Crystal & Symmetry & Case & Functional & Remark & Surface energy [J/m2] & observed \\
\hline
wurtzite boron phosphide & - & (10-10) surface plane, 8.3 Å thick & r²SCAN & doubtful: it includes the strain energy of another functional's geometry & 1.6 & - \\
chalcopyrite MgSiP2 & I-42d & (110) surface, 16.2 Å film & r²SCAN & - & 0.9 & - \\
C49 zirconium disilicide & - & (001) surface plane, 3.7 Å thick & r²SCAN & doubtful: it includes the strain energy of another functional's geometry & 1.6 & - \\
Hf2ZrC3 & P-3m1, #164 & (10-10) surface plane, 11.3 Å thick & GGA-PBEsol & - & 4.2 & - \\
Cu2Zn & C2/m, #12 & (100) surface plane, 3.9 Å thick & PET-MAD-S 1.6 (machine-learned potential) & - & 1.6 & - \\
alpha-cristobalite silica & P43212, #96 & (100) surface plane, 7.5 Å thick & non-SCC DFTB (tight binding) & - & 0.6 & SiO2 (amorphous, fused silica): mean surface energy = 0.3 J/m² (approximate, solid-vapour) \\
L1₁-ordered PtCu & - & (10-10) surface plane, 5.5 Å thick & MEAM (force field) & - & 1.7 & - \\
PdAg2 & C2/m, #12 & (100) surface plane, 8.5 Å thick & GGA-PBEsol & - & 1.5 & - \\